With PBEsol+D3(BJ)-ATM, we obtain for ordered In0.5Al0.5Sb0.25As0.75 (space group #115) an elastic constant C13 of 50.67 GPa, an elastic constant C33 of 84.25 GPa, an elastic constant C44 of 35.70 GPa, a Poisson's ratio (Hill average) of 0.303, a Vickers hardness (empirical estimate) of 4.355 GPa and a longitudinal speed of sound in a polycrystal of 4.509 km/s.